First-principles data

[r²SCAN+rVV10 shifted to the HSE06 gap] C₅H₇NO₅S (P2₁/c): refractive index at 589 nm for light polarized at 24° to a = 1.59, real part of the refractive index for E ∥ b at 589 nm = 1.65, principal refractive index at 589 nm (axis inclined 30° to c) = 1.66
[r²SCAN+rVV10] AgSn3Se4 (Cmmm): ΔH_f = -0.38 eV atom⁻¹
[r²SCAN] Ca₂LaInO (P4/mmm): atomic volume = 24.3 Å^3/atom
[r²SCAN] LiHgPS₄ (I4̄): Hg 5d electron count per atom (filled states) = 9.9, centre of gravity of the occupied Hg 5d states with respect to the top of the valence band = -6.13 eV, P 3p electron count per atom (filled states) = 2.8, S 3p electron count per atom (filled states) = 4.7, centre of gravity of the occupied S 3p states with respect to the top of the valence band = -2.31 eV